Relaxed structures from a DFT study of As on Si's site next to vanadium (V, which isn't a vacancy) on Si's site in SiC (P63mc)

They can include metastable forms and reference structures, such as a clean host or a free molecule. Learned potentials proposed many of the starting structures, and made any amorphous part.

A periodic cell (AsC200Si198V, charge +2), relaxed in HSE06:
400
Lattice="15.3638 0 0 -7.6819 13.3055 0 0 0 20.1123" pbc="T T T"
C 3.073 -0.001 1.885
C 6.145 0 1.884
C 9.218 0 1.885
C 1.539 2.662 1.885
C 4.61 2.662 1.884
C 7.681 2.662 1.884
C 10.75 2.663 1.884
C 13.826 2.661 1.889
C 0.002 5.324 1.885
C 3.074 5.323 1.884
C 6.145 5.323 1.884
C 9.217 5.323 1.884
C 12.287 5.324 1.884
C -4.61 7.984 1.884
C -1.537 7.984 1.885
C 1.537 7.984 1.884
C 4.609 7.983 1.884
C 7.681 7.983 1.884
C -6.146 10.644 1.884
C -3.073 10.645 1.884
C 0 10.645 1.884
C 3.073 10.644 1.884
C 6.145 10.643 1.884
C 4.608 13.301 1.883
C 7.681 13.302 1.884
Si 0.009 1.766 2.475
Si 3.08 1.771 2.504
Si 6.146 1.773 2.509
Si 9.212 1.772 2.508
Si 12.277 1.766 2.473
Si -1.539 4.448 2.475
Si 1.543 4.439 2.5
Si 4.612 4.436 2.509
Si 7.68 4.436 2.51
Si 10.748 4.439 2.506
Si -3.075 7.103 2.508
Si 0.001 7.105 2.504
Si 3.074 7.099 2.509
Si 6.146 7.097 2.511
Si 9.216 7.098 2.51
Si -4.609 9.758 2.51
Si -1.537 9.76 2.51
Si 1.535 9.759 2.509
Si 4.608 9.756 2.51
Si 7.682 9.755 2.51
Si -6.141 12.414 2.508
Si -3.071 12.417 2.51
Si -0.002 12.418 2.511
Si 3.067 12.414 2.508
Si 6.145 12.411 2.506
C 0.034 1.753 4.393
C 3.081 1.771 4.404
C 6.146 1.772 4.404
C 9.213 1.773 4.404
C 12.251 1.751 4.39
C 1.543 4.439 4.402
C 4.611 4.436 4.405
C 7.68 4.435 4.405
C 10.748 4.439 4.403
C -1.538 4.476 4.393
C -3.075 7.101 4.404
C 0.001 7.105 4.404
C 3.074 7.098 4.405
C 6.145 7.097 4.405
C 9.217 7.098 4.405
C -4.608 9.759 4.404
C -1.536 9.759 4.405
C 1.535 9.759 4.404
C 4.608 9.756 4.405
C 7.682 9.756 4.405
C -6.142 12.415 4.404
C -3.072 12.418 4.404
C 0 12.419 4.405
C 3.069 12.415 4.404
C 6.145 12.411 4.403
V 13.817 2.656 4.941
Si 6.146 -0.001 5.027
Si 1.568 2.674 5.005
Si 4.619 2.665 5.026
Si 7.676 2.665 5.028
Si 10.721 2.679 5.035
Si 0.026 5.344 5.005
Si 3.087 5.331 5.024
Si 6.147 5.325 5.027
Si 9.206 5.33 5.027
Si 12.258 5.342 5.034
Si -1.54 7.992 5.025
Si 1.544 7.991 5.026
Si 4.612 7.984 5.027
Si 7.68 7.983 5.027
Si 10.747 7.988 5.028
Si -3.072 10.645 5.026
Si -0.001 10.646 5.027
Si 3.072 10.638 5.028
Si 6.146 10.631 5.027
Si 9.219 10.636 5.028
Si -4.604 13.299 5.025
Si 1.531 13.303 5.028
Si 4.608 13.268 5.035
Si 7.682 13.268 5.034
C 3.077 -0.001 6.911
C 6.146 0 6.912
C 9.217 0 6.912
C 1.57 2.645 6.9
C 13.805 2.649 6.9
C 4.613 2.659 6.912
C 7.681 2.661 6.913
C 10.748 2.66 6.912
C -3.076 5.327 6.914
C 3.074 5.324 6.914
C 6.146 5.322 6.913
C 9.217 5.323 6.913
C 0.002 5.36 6.9
C -4.61 7.985 6.913
C -1.536 7.988 6.911
C 1.536 7.988 6.912
C 4.609 7.984 6.913
C 7.682 7.984 6.913
C -6.145 10.644 6.913
C -3.072 10.645 6.912
C 0 10.646 6.912
C 3.071 10.644 6.913
C 6.145 10.643 6.913
C -7.68 13.301 6.914
C 4.604 13.301 6.912
Si 13.822 0.84 7.549
Si 4.615 0.884 7.547
Si 7.68 0.886 7.545
Si 10.745 0.882 7.547
As 0.016 3.558 7.544
Si 6.15 3.551 7.546
Si 9.206 3.552 7.549
Si 12.247 3.567 7.549
Si 4.618 6.215 7.547
Si 7.68 6.212 7.546
Si 10.742 6.219 7.549
Si -3.077 8.876 7.545
Si 0 8.878 7.547
Si 3.077 8.874 7.546
Si 6.146 8.868 7.546
Si 9.216 8.87 7.546
Si -4.606 11.526 7.545
Si -1.536 11.532 7.545
Si 1.535 11.531 7.545
Si 4.606 11.519 7.549
Si 7.683 11.516 7.549
Si 1.547 0.855 7.553
Si 3.109 3.561 7.555
Si -1.559 6.235 7.553
Si 1.565 6.235 7.555
C 1.536 0.886 9.434
C 4.61 0.887 9.435
C 7.682 0.888 9.434
C 10.754 0.887 9.433
C 13.828 0.887 9.43
C 3.075 3.55 9.436
C 6.146 3.549 9.435
C 9.217 3.549 9.435
C 12.291 3.549 9.43
C -1.538 6.21 9.434
C 1.539 6.211 9.436
C 4.61 6.21 9.435
C 7.682 6.21 9.435
C 10.754 6.21 9.436
C -3.073 8.871 9.434
C 0 8.871 9.435
C 3.073 8.871 9.435
C 6.146 8.87 9.435
C 9.218 8.871 9.435
C -4.609 11.531 9.434
C -1.536 11.532 9.434
C 1.536 11.532 9.434
C 4.609 11.531 9.435
C 7.682 11.531 9.436
C 0.001 3.549 9.469
Si 6.147 -0.001 10.06
Si 1.563 2.647 10.076
Si 13.804 2.648 10.073
Si 4.617 2.659 10.063
Si 7.681 2.66 10.061
Si 10.746 2.658 10.061
Si 3.079 5.326 10.066
Si 6.147 5.323 10.061
Si 9.215 5.324 10.061
Si 12.286 5.328 10.064
Si 0.001 5.353 10.075
Si -4.611 7.986 10.061
Si -1.538 7.993 10.062
Si 1.538 7.992 10.063
Si 4.61 7.985 10.061
Si 7.682 7.984 10.06
Si -6.144 10.642 10.061
Si -3.071 10.646 10.06
Si 0 10.647 10.06
Si 3.071 10.645 10.061
Si 6.145 10.642 10.061
Si -4.602 13.3 10.062
Si 1.533 13.304 10.06
Si 4.602 13.3 10.061
Si 7.684 13.299 10.064
C -0.001 0.001 11.942
C 3.072 0 11.942
C 6.146 0 11.942
C 9.219 0.001 11.942
C 12.292 0.001 11.941
C -1.536 2.662 11.942
C 1.536 2.662 11.945
C 4.609 2.662 11.943
C 7.682 2.662 11.942
C 10.755 2.662 11.941
C -3.073 5.322 11.942
C 0 5.322 11.945
C 3.073 5.323 11.944
C 6.146 5.323 11.943
C 9.218 5.323 11.943
C -4.609 7.984 11.943
C -1.537 7.984 11.942
C 1.537 7.984 11.943
C 4.609 7.984 11.943
C 7.682 7.984 11.943
C -6.146 10.645 11.942
C -3.073 10.645 11.942
C 0 10.645 11.942
C 3.073 10.645 11.942
C 6.146 10.645 11.943
Si 0 1.771 12.576
Si 3.078 1.772 12.577
Si 6.147 1.773 12.574
Si 9.217 1.774 12.573
Si 12.287 1.772 12.575
Si -1.539 4.438 12.576
Si 1.54 4.438 12.577
Si 4.612 4.436 12.575
Si 7.682 4.436 12.574
Si 10.752 4.436 12.574
Si -3.074 7.099 12.574
Si 0 7.102 12.577
Si 3.074 7.099 12.575
Si 6.146 7.097 12.574
Si 9.217 7.097 12.574
Si -4.609 9.758 12.574
Si -1.537 9.76 12.574
Si 1.536 9.76 12.574
Si 4.609 9.757 12.574
Si 7.682 9.757 12.574
Si -6.144 12.417 12.574
Si -3.071 12.418 12.574
Si 0 12.419 12.573
Si 3.071 12.418 12.573
Si 6.145 12.416 12.574
C 0 1.775 14.463
C 3.073 1.774 14.463
C 6.145 1.774 14.463
C 9.218 1.775 14.462
C 12.291 1.775 14.462
C -1.536 4.435 14.463
C 1.536 4.435 14.463
C 4.609 4.435 14.463
C 7.682 4.436 14.463
C 10.755 4.436 14.462
C -3.073 7.096 14.463
C 0 7.096 14.463
C 3.073 7.097 14.463
C 6.145 7.097 14.463
C 9.218 7.097 14.463
C -4.609 9.758 14.463
C -1.537 9.758 14.463
C 1.536 9.758 14.463
C 4.609 9.758 14.463
C 7.682 9.758 14.463
C -6.146 12.419 14.463
C -3.073 12.419 14.463
C 0 12.419 14.463
C 3.073 12.419 14.462
C 6.145 12.419 14.462
Si 0 -0.001 15.084
Si 3.073 -0.001 15.084
Si 6.146 0 15.084
Si 9.218 0 15.084
Si 12.291 -0.001 15.084
Si -1.537 2.661 15.084
Si 1.537 2.661 15.085
Si 4.61 2.662 15.085
Si 7.682 2.662 15.084
Si 10.753 2.662 15.084
Si -3.074 5.323 15.084
Si 0 5.323 15.085
Si 3.074 5.323 15.085
Si 6.146 5.323 15.085
Si 9.217 5.323 15.084
Si -4.61 7.984 15.084
Si -1.537 7.985 15.084
Si 1.537 7.984 15.085
Si 4.61 7.984 15.085
Si 7.682 7.984 15.084
Si -6.146 10.644 15.084
Si -3.073 10.645 15.084
Si 0 10.645 15.084
Si 3.073 10.645 15.084
Si 6.146 10.644 15.084
C 0 0 16.97
C 3.073 0 16.97
C 6.145 0 16.97
C 9.218 0 16.969
C 12.291 0 16.97
C -1.537 2.661 16.97
C 1.536 2.661 16.97
C 4.609 2.661 16.97
C 7.682 2.661 16.97
C 10.754 2.661 16.97
C -3.073 5.323 16.97
C 0 5.323 16.97
C 3.073 5.322 16.97
C 6.145 5.322 16.97
C 9.218 5.323 16.97
C -4.609 7.984 16.97
C -1.537 7.984 16.97
C 1.536 7.984 16.97
C 4.609 7.984 16.97
C 7.682 7.984 16.97
C -6.146 10.645 16.97
C -3.073 10.645 16.97
C 0 10.645 16.97
C 3.072 10.645 16.97
C 6.145 10.645 16.97
Si 1.537 0.886 17.595
Si 4.61 0.887 17.596
Si 7.681 0.887 17.596
Si 10.753 0.887 17.595
Si 13.827 0.886 17.593
Si 0 3.549 17.594
Si 3.074 3.549 17.595
Si 6.146 3.549 17.596
Si 9.217 3.549 17.595
Si 12.29 3.549 17.593
Si -1.537 6.211 17.595
Si 1.537 6.211 17.595
Si 4.61 6.21 17.596
Si 7.681 6.21 17.596
Si 10.753 6.21 17.595
Si -3.073 8.871 17.596
Si 0 8.871 17.596
Si 3.073 8.871 17.596
Si 6.145 8.87 17.596
Si 9.218 8.87 17.596
Si -4.609 11.531 17.596
Si -1.537 11.532 17.597
Si 1.536 11.532 17.596
Si 4.609 11.53 17.595
Si 7.682 11.53 17.595
C 1.536 0.887 19.49
C 4.609 0.887 19.49
C 7.682 0.887 19.49
C 10.754 0.887 19.489
C 13.827 0.886 19.49
C 0 3.549 19.49
C 3.073 3.549 19.49
C 6.145 3.549 19.49
C 9.217 3.549 19.489
C 12.29 3.549 19.49
C -1.537 6.21 19.49
C 1.537 6.21 19.49
C 4.609 6.21 19.49
C 7.681 6.21 19.49
C 10.753 6.21 19.49
C -3.073 8.871 19.49
C 0 8.871 19.49
C 3.073 8.87 19.49
C 6.145 8.87 19.49
C 9.218 8.87 19.49
C -4.61 11.531 19.49
C -1.537 11.532 19.49
C 1.536 11.532 19.49
C 4.609 11.53 19.489
C 7.682 11.53 19.49
Si 6.146 0 20.108
Si 9.216 -0.001 20.107
Si -1.537 2.661 20.092
Si 1.539 2.661 20.1
Si 4.611 2.661 20.106
Si 7.68 2.661 20.107
Si 10.751 2.661 20.1
Si -3.075 5.325 20.1
Si 0.001 5.326 20.1
Si 3.075 5.324 20.105
Si 6.146 5.323 20.108
Si 9.216 5.323 20.107
Si -4.61 7.985 20.107
Si -1.537 7.986 20.106
Si 1.537 7.985 20.106
Si 4.609 7.984 20.108
Si 7.681 7.983 20.108
Si -6.145 10.643 20.107
Si -3.073 10.645 20.108
Si -0.001 10.645 20.108
Si 3.071 10.644 20.107
Si 6.145 10.642 20.107
Si -7.681 13.302 20.1
Si -4.607 13.304 20.106
Si 4.607 13.302 20.1

A periodic cell (AsC200Si198V, charge +1, net moment 1 μB), relaxed in HSE06:
400
Lattice="15.3638 0 0 -7.6819 13.3055 0 0 0 20.1123" pbc="T T T"
Si -1.538 2.661 0
C 6.145 0 1.885
C 9.217 0 1.884
C 1.541 2.662 1.88
C 4.61 2.661 1.884
C 7.679 2.662 1.883
C 10.745 2.664 1.873
C 13.825 2.66 1.908
C 0.002 5.326 1.881
C 3.072 5.322 1.884
C 6.144 5.322 1.884
C 9.215 5.323 1.883
C 12.284 5.327 1.88
C -1.538 7.984 1.886
C 1.537 7.984 1.884
C 4.608 7.982 1.884
C 7.68 7.982 1.884
C 10.751 7.984 1.883
C -3.074 10.644 1.885
C -0.001 10.644 1.885
C 3.072 10.642 1.882
C 6.145 10.642 1.883
C 9.217 10.642 1.883
C -4.61 13.304 1.886
C 4.607 13.295 1.873
C 7.682 13.297 1.879
Si 0.016 1.759 2.495
Si 3.078 1.772 2.507
Si 6.146 1.774 2.51
Si 9.213 1.774 2.509
Si 12.264 1.759 2.491
Si 1.538 4.436 2.503
Si 4.61 4.435 2.51
Si 7.68 4.435 2.511
Si 10.749 4.436 2.508
Si -1.541 4.456 2.495
Si -3.078 7.102 2.512
Si 0 7.103 2.508
Si 3.073 7.097 2.51
Si 6.144 7.096 2.512
Si 9.216 7.097 2.512
Si -4.611 9.757 2.512
Si -1.537 9.759 2.512
Si 1.536 9.758 2.511
Si 4.608 9.756 2.511
Si 7.681 9.755 2.512
Si -6.144 12.412 2.511
Si -3.072 12.417 2.512
Si -0.001 12.418 2.512
Si 3.07 12.414 2.509
Si 6.143 12.414 2.508
C 0.077 1.71 4.38
C 12.214 1.728 4.36
C 3.089 1.771 4.405
C 6.146 1.773 4.404
C 9.204 1.775 4.403
C 1.536 4.435 4.403
C 4.609 4.435 4.405
C 7.678 4.436 4.405
C 10.748 4.437 4.404
C -1.552 4.536 4.383
C -3.085 7.115 4.406
C 0.006 7.113 4.406
C 3.072 7.096 4.406
C 6.144 7.096 4.405
C 9.215 7.097 4.406
C -4.609 9.758 4.405
C -1.536 9.761 4.405
C 1.535 9.759 4.404
C 4.607 9.754 4.405
C 7.681 9.754 4.405
C -6.136 12.4 4.406
C -3.071 12.418 4.405
C -0.001 12.418 4.405
C 3.066 12.406 4.403
C 6.144 12.411 4.404
V -1.524 2.671 4.914
Si 6.147 0 5.025
Si 9.216 -0.001 5.024
Si 1.558 2.658 4.999
Si 4.619 2.663 5.025
Si 7.677 2.663 5.026
Si 10.738 2.661 5.023
Si 0.009 5.345 4.999
Si 3.079 5.326 5.023
Si 6.145 5.324 5.026
Si 9.211 5.325 5.025
Si 12.265 5.35 5.029
Si -1.541 7.991 5.024
Si 1.543 7.992 5.025
Si 4.61 7.983 5.026
Si 7.679 7.982 5.026
Si 10.746 7.991 5.028
Si -3.073 10.645 5.025
Si 0 10.646 5.025
Si 3.071 10.639 5.026
Si 6.144 10.637 5.025
Si 9.22 10.634 5.027
Si -4.605 13.298 5.023
Si 4.6 13.29 5.023
Si 7.692 13.27 5.029
C 3.077 -0.001 6.911
C 6.147 0 6.912
C 9.219 0.001 6.911
C 12.289 0 6.91
C 1.571 2.646 6.902
C 4.615 2.66 6.913
C 7.682 2.661 6.913
C 10.753 2.66 6.91
C 13.812 2.655 6.927
C -3.078 5.329 6.917
C 3.074 5.323 6.914
C 6.146 5.322 6.913
C 9.217 5.323 6.913
C 0.004 5.361 6.902
C -4.611 7.986 6.915
C -1.536 7.988 6.912
C 1.538 7.99 6.913
C 4.609 7.984 6.913
C 7.681 7.983 6.914
C -6.145 10.642 6.915
C -3.072 10.646 6.912
C 0.001 10.646 6.912
C 3.073 10.645 6.913
C 6.145 10.644 6.913
C -7.679 13.3 6.916
Si 1.544 0.858 7.55
Si 4.615 0.885 7.544
Si 7.683 0.887 7.542
Si 10.752 0.886 7.542
Si 13.823 0.862 7.543
Si 6.152 3.55 7.545
As 0.007 3.553 7.549
Si 9.214 3.55 7.543
Si 12.266 3.559 7.544
Si 4.616 6.214 7.545
Si 7.681 6.211 7.544
Si 10.745 6.216 7.548
Si -3.077 8.875 7.544
Si 0.001 8.877 7.544
Si 3.077 8.876 7.545
Si 6.146 8.87 7.544
Si 9.216 8.87 7.546
Si -4.608 11.527 7.543
Si -1.535 11.533 7.543
Si 1.537 11.533 7.542
Si 4.608 11.528 7.543
Si 7.682 11.521 7.547
Si 3.105 3.558 7.551
Si -1.558 6.231 7.55
Si 1.561 6.233 7.552
C 1.537 0.888 9.436
C 4.61 0.888 9.435
C 7.683 0.888 9.434
C 10.756 0.888 9.433
C 13.83 0.886 9.434
C 6.147 3.549 9.435
C 9.219 3.55 9.434
C 3.077 3.55 9.437
C 12.29 3.552 9.435
C -1.536 6.211 9.436
C 1.54 6.213 9.437
C 4.61 6.21 9.435
C 7.682 6.21 9.435
C 10.754 6.211 9.437
C -3.073 8.871 9.434
C 0.001 8.872 9.435
C 3.074 8.872 9.435
C 6.146 8.871 9.435
C 9.218 8.871 9.436
C -4.609 11.532 9.434
C -1.536 11.532 9.434
C 1.537 11.533 9.434
C 4.61 11.532 9.434
C 7.683 11.531 9.437
C 0.009 3.554 9.479
Si 6.148 0 10.057
Si 9.218 0 10.057
Si 1.563 2.65 10.077
Si 4.617 2.659 10.061
Si 7.683 2.661 10.058
Si 10.75 2.66 10.059
Si 13.807 2.65 10.07
Si 3.079 5.326 10.064
Si 6.148 5.323 10.059
Si 9.217 5.323 10.059
Si 12.286 5.326 10.063
Si 0.003 5.352 10.077
Si -4.61 7.986 10.059
Si -1.537 7.991 10.06
Si 1.539 7.992 10.061
Si 4.611 7.985 10.059
Si 7.682 7.984 10.058
Si -6.145 10.643 10.059
Si -3.071 10.646 10.058
Si 0.001 10.648 10.057
Si 3.073 10.647 10.058
Si 6.145 10.643 10.059
Si -4.603 13.302 10.06
Si 4.606 13.303 10.058
Si 7.683 13.301 10.062
C 0.001 0.001 11.943
C 3.073 0.001 11.943
C 6.146 0.001 11.942
C 9.219 0.001 11.941
C 12.292 0.001 11.942
C -1.535 2.663 11.944
C 1.538 2.662 11.949
C 4.61 2.662 11.943
C 7.683 2.662 11.942
C 10.756 2.662 11.942
C -3.072 5.324 11.944
C 0.001 5.324 11.949
C 3.074 5.323 11.944
C 6.146 5.323 11.942
C 9.218 5.323 11.942
C -4.609 7.984 11.943
C -1.536 7.984 11.943
C 1.537 7.985 11.943
C 4.61 7.984 11.942
C 7.682 7.984 11.942
C -6.145 10.645 11.943
C -3.072 10.645 11.942
C 0 10.645 11.942
C 3.073 10.646 11.942
C 6.146 10.645 11.942
Si 0 1.772 12.576
Si 3.078 1.772 12.577
Si 6.148 1.774 12.573
Si 9.218 1.774 12.572
Si 12.288 1.773 12.575
Si -1.539 4.438 12.576
Si 1.54 4.438 12.578
Si 4.612 4.436 12.574
Si 7.682 4.436 12.572
Si 10.753 4.436 12.573
Si -3.074 7.099 12.574
Si 0 7.103 12.577
Si 3.074 7.099 12.574
Si 6.146 7.097 12.572
Si 9.218 7.097 12.572
Si -4.609 9.758 12.573
Si -1.536 9.76 12.573
Si 1.537 9.76 12.573
Si 4.609 9.758 12.572
Si 7.682 9.757 12.572
Si -6.144 12.417 12.574
Si -3.071 12.418 12.573
Si 0.001 12.419 12.572
Si 3.072 12.419 12.572
Si 6.145 12.418 12.573
C 0 1.775 14.464
C 3.073 1.774 14.465
C 6.146 1.774 14.462
C 9.219 1.775 14.462
C 12.292 1.775 14.463
C -1.536 4.436 14.464
C 1.536 4.436 14.465
C 4.609 4.435 14.463
C 7.682 4.436 14.462
C 10.755 4.436 14.463
C -3.073 7.097 14.463
C 0 7.097 14.465
C 3.073 7.097 14.463
C 6.145 7.097 14.462
C 9.218 7.097 14.462
C -4.609 9.758 14.463
C -1.536 9.758 14.463
C 1.536 9.758 14.462
C 4.609 9.758 14.462
C 7.682 9.758 14.462
C -6.145 12.419 14.463
C -3.073 12.419 14.463
C 0 12.419 14.462
C 3.073 12.419 14.462
C 6.146 12.419 14.462
Si 0 -0.001 15.085
Si 3.073 -0.001 15.085
Si 6.146 0 15.084
Si 9.218 0 15.084
Si 12.291 0 15.084
Si -1.537 2.661 15.086
Si 1.537 2.661 15.086
Si 4.61 2.661 15.085
Si 7.682 2.662 15.084
Si 10.754 2.662 15.084
Si -3.074 5.323 15.085
Si 0 5.323 15.086
Si 3.074 5.323 15.085
Si 6.146 5.323 15.084
Si 9.218 5.323 15.083
Si -4.61 7.984 15.084
Si -1.537 7.985 15.085
Si 1.537 7.985 15.085
Si 4.61 7.984 15.084
Si 7.682 7.984 15.084
Si -6.145 10.644 15.084
Si -3.073 10.645 15.085
Si 0 10.645 15.084
Si 3.073 10.645 15.084
Si 6.146 10.644 15.083
C -0.001 0 16.97
C 3.073 0 16.97
C 6.145 0 16.97
C 9.218 0 16.969
C 12.291 0 16.97
C -1.537 2.661 16.971
C 1.536 2.661 16.971
C 4.609 2.661 16.97
C 7.681 2.661 16.968
C 10.754 2.662 16.97
C -3.073 5.322 16.97
C -0.001 5.322 16.971
C 3.073 5.323 16.969
C 6.145 5.322 16.969
C 9.217 5.323 16.968
C -4.61 7.984 16.969
C -1.537 7.984 16.97
C 1.536 7.984 16.97
C 4.609 7.983 16.969
C 7.681 7.983 16.969
C -6.146 10.644 16.969
C -3.073 10.645 16.97
C 0 10.645 16.97
C 3.072 10.644 16.968
C 6.145 10.644 16.968
Si 1.537 0.886 17.597
Si 4.609 0.887 17.598
Si 7.681 0.887 17.597
Si 10.753 0.887 17.596
Si 13.827 0.887 17.598
Si -0.001 3.548 17.598
Si 3.073 3.549 17.597
Si 6.145 3.549 17.597
Si 9.216 3.549 17.595
Si 12.291 3.548 17.598
Si -1.537 6.21 17.597
Si 1.537 6.21 17.597
Si 4.609 6.21 17.597
Si 7.681 6.21 17.597
Si 10.753 6.21 17.596
Si -3.074 8.871 17.598
Si -0.001 8.871 17.598
Si 3.073 8.871 17.597
Si 6.145 8.87 17.597
Si 9.217 8.87 17.597
Si -4.61 11.531 17.598
Si -1.537 11.532 17.598
Si 1.536 11.532 17.597
Si 4.609 11.53 17.595
Si 7.681 11.53 17.596
C 1.536 0.886 19.489
C 4.608 0.887 19.49
C 7.681 0.887 19.489
C 10.753 0.887 19.487
C 13.827 0.887 19.492
C -0.001 3.548 19.493
C 3.073 3.549 19.488
C 6.144 3.549 19.489
C 9.215 3.55 19.485
C 12.291 3.548 19.492
C -1.538 6.21 19.49
C 1.537 6.21 19.489
C 4.609 6.209 19.489
C 7.68 6.209 19.489
C 10.752 6.21 19.488
C -3.074 8.87 19.49
C -0.001 8.87 19.49
C 3.072 8.87 19.489
C 6.145 8.869 19.489
C 9.217 8.87 19.489
C -4.61 11.531 19.49
C -1.537 11.531 19.49
C 1.536 11.531 19.489
C 4.609 11.528 19.485
C 7.681 11.529 19.487
Si 3.073 -0.001 20.109
Si 6.145 0 20.109
Si 9.217 0 20.109
Si 1.539 2.661 20.104
Si 4.61 2.661 20.108
Si 7.68 2.661 20.108
Si 10.749 2.662 20.102
Si 0 5.325 20.104
Si 3.073 5.323 20.108
Si 6.145 5.322 20.109
Si 9.216 5.323 20.108
Si 12.287 5.325 20.105
Si -1.538 7.985 20.109
Si 1.536 7.984 20.108
Si 4.609 7.983 20.109
Si 7.681 7.983 20.109
Si 10.753 7.984 20.109
Si -3.073 10.644 20.11
Si -0.001 10.645 20.11
Si 3.072 10.643 20.108
Si 6.144 10.642 20.108
Si 9.217 10.643 20.108
Si 4.607 13.3 20.102
Si 7.682 13.301 20.105
